Task: estimate the PET-OMat-S (machine-learned potential) result for B₂La₂NiPtRh₄ in I4/mmm.
Answer: formation energy -0.7 eV/atom